DFT results

Formula & System & Method & Remark & Result \\
\hline
unsupported (001) thin film of brookite-phase TiO₂ with 6 cation layers & indexing cell 9.2 × 5.4 × 5.1 Å, biaxial strain: +2%, adsorbates: none & r2SCAN+rVV10 & not checked against measurements & mean cation–O bond length for 2-coordinate O at the surface 1.84 angstrom; mean QTAIM charge of surface O with 2 nearest-neighbour cations -1.13 e \\
a free-standing (110) film of 5 cation layers cut from polar orthorhombic (Pca21) Hf0.5Zr0.5O2 & polar axis c, Hf and Zr in alternate planes, bare & r2SCAN+rVV10 & not checked against measurements & mean d(M–O_2c) on the higher-E_vac face 1.99 angstrom; mean Bader charge on O atoms coordinated to 2 cations on the higher-vacuum-level face -1.26 e; mean d(M–O_3c) on the higher-E_vac face 2.14 angstrom; mean Bader charge on O atoms coordinated to 3 cations on the higher-vacuum-level face -1.34 e \\
Pmn21-HfO₂ (polar orthorhombic) as a freestanding (110) slab 2 cation layers thick & bare slab, Miller indices for a 3.4 × 5.1 × 3.8 Å cell & r2SCAN+rVV10 & not checked against measurements & mean cation–O bond length for 2-coordinate O at the surface 2.03 angstrom; mean QTAIM charge of surface O with 2 nearest-neighbour cations -1.29 e; mean cation–O bond length for 3-coordinate O at the surface 2.14 angstrom; mean QTAIM charge of surface O with 3 nearest-neighbour cations -1.33 e; mean cation–O bond length for 4-coordinate O at the surface 2.18 angstrom; mean QTAIM charge of surface O with 4 nearest-neighbour cations -1.32 e \\
unsupported (110) nanosheet comprising 10 cationic layers of orthorhombic Pca21-ZrO₂ & polar axis [001], no adsorbates & r2SCAN+rVV10 & not checked against measurements & mean cation–O bond length for 2-coordinate O at the surface 2.01 angstrom; mean QTAIM charge of surface O with 2 nearest-neighbour cations -1.26 e; mean cation–O bond length for 3-coordinate O at the surface 2.12 angstrom; mean QTAIM charge of surface O with 3 nearest-neighbour cations -1.32 e \\